Computed values

At the r²SCAN with HSE06 band edges level, Sn on S's site in zinc-blende ZnS [F-43m] (remark: an unsure finite-size correction; the host's gap may be too narrow) shows a transition level above valence band (+4/+2) of 0.51 eV and a transition level below conduction band (+4/+2) of 2.87 eV.

According to DD-r²SCAN, a N monovacancy in hexagonal BN (total magnetic moment 1 μB for q = 0 and 0 μB for q = -1) has a transition level above valence band (0/-1) of 5.10 eV and a transition level below conduction band (0/-1) of 1.64 eV.

According to DD-r²SCAN, As on Si's site next to N on C's site in 4H-SiC [P63mc] (in its lowest form at each charge) (remark: not checked against measurements) has a transition level above valence band (+1/0) of 1.97 eV, a pressure coefficient of the transition level's height above the valence band (+1/0) of 15 meV/GPa and a pressure coefficient of the transition level's depth below the conduction band (+1/0) of -12 meV/GPa.

According to HSE, an As-on-B antisite in c-BAs (total magnetic moment 0 μB for q = +2 and 1 μB for q = +1) has a transition level above valence band (+2/+1) of 0.84 eV and a transition level below conduction band (+2/+1) of 0.99 eV.

At the r²SCAN+rVV10 level, OH on Sb's site in free-standing monolayer antimonene (buckled honeycomb) (remark: such values missed their lab check) shows a transition level above valence band (+1/0) of -0.28 eV, a transition level below conduction band (+1/0) of 1.78 eV, a transition level relative to the vacuum level (+1/0) of -5.35 eV, a transition level above valence band (0/-1) of 1.27 eV, a transition level below conduction band (0/-1) of 0.23 eV and a transition level relative to the vacuum level (0/-1) of -3.80 eV.

At the r²SCAN+rVV10 with HSE06 band edges level, a substitutional Cr impurity at the Al site in Al2SbAs [P-4m2, No. 115] (ordered alloy) (remark: spin-orbit coupling matters here, and is left out; less sure for a partly filled d or f shell; this method missed its lab check) shows a transition level above valence band (+1/0) of 0.17 eV, a transition level below conduction band (+1/0) of 1.16 eV, a transition level above valence band (0/-1) of 1.00 eV and a transition level below conduction band (0/-1) of 0.33 eV.

According to r²SCAN with HSE06 band edges, a substitutional Y impurity at the Ti site in anatase (TiO2) (remark: less sure for a partly filled d or f shell; the host's gap is unsure; the carriers probably lie mostly on the host's atoms; this method missed its lab check) has a transition level above valence band (+2/+1) of 0.63 eV, a transition level below conduction band (+2/+1) of 3.00 eV, a transition level above valence band (+1/-1) of 0.88 eV and a transition level below conduction band (+1/-1) of 2.75 eV.

At the HSE level, an adatom of Nb on free-standing monolayer 2H-WS2 (remark: a charge is only barely stable; such values missed their lab check) shows a transition level above valence band (+2/+1) of 0.01 eV, a transition level below conduction band (+2/+1) of 2.35 eV and a transition level relative to the vacuum level (+2/+1) of -6.10 eV.

At the DD-r²SCAN level, a substitutional Ti impurity at the Hf site complexed with an O monovacancy in baddeleyite-type HfO2 (O site with 4 Hf ligands, mean bond length 2.20 Å, net spin moment 1 μB when the charge is -1 and 2 μB when it is -2) shows a transition level above valence band (-1/-2) of 5.57 eV and a transition level below conduction band (-1/-2) of 1.01 eV.

According to r²SCAN with HSE06 band edges, Nb on Ga's site in CuAu-ordered GaAlAs2 [P-4m2] (an ordered alloy) (remark: less sure for a partly filled d or f shell; a charge may not be stable) has a transition level above valence band (+2/+1) of 0.10 eV and a transition level below conduction band (+2/+1) of 1.75 eV.

At the DD-PBE0 on r²SCAN geometries level, a-SiOₓ, x = 1.75, with a single Co interstitial (energetically preferred site of each cell, arithmetic mean over cells) (remark: not checked against measurements; the glass is a bond-switching model; this method may prefer other sites) shows a transition level above valence band (0/-1) of 5.71 eV.

According to DD-RSH-CAM, Fe on Zr's site in Pb2ZrTiO6 [R3m] (remark: less sure for a partly filled d or f shell; this method missed its lab check) has a transition level above valence band (+2/-1) of 0.49 eV, a transition level below conduction band (+2/-1) of 3.93 eV, a transition level above valence band (-1/-2) of 3.01 eV and a transition level below conduction band (-1/-2) of 1.41 eV.

At the r²SCAN+rVV10 level, Cl adatom on free-standing monolayer BiOCl (remark: the carrier is lower when delocalised; such values missed their lab check) shows a transition level above valence band (-1/-2) of 3.91 eV, a transition level below conduction band (-1/-2) of -0.71 eV and a transition level relative to the vacuum level (-1/-2) of -3.80 eV.

At the DD-RSH-CAM level, a substitutional vanadium impurity at the Ti site in rhombohedral TiBaO3 (remark: less sure for a partly filled d or f shell; this method missed its lab check) shows a transition level above valence band (+1/0) of 2.29 eV, a transition level below conduction band (+1/0) of 2.90 eV, a transition level above valence band (0/-1) of 2.72 eV and a transition level below conduction band (0/-1) of 2.47 eV.

At the HSE level, a substitutional Pd impurity at the Mo site in 3R-MoS2 (remark: less sure for a partly filled d or f shell; a lower state may be missing) shows a transition level above valence band (0/-1) of 0.51 eV and a transition level below conduction band (0/-1) of 0.78 eV.

According to DD-r²SCAN, As on Ga's site in CuAu-I ordered InGaAs2 [P-4m2] (net spin 1 μB at charge +1 and 0 μB at charge 0) has a transition level above valence band (+1/0) of 0.54 eV and a transition level below conduction band (+1/0) of 0.11 eV.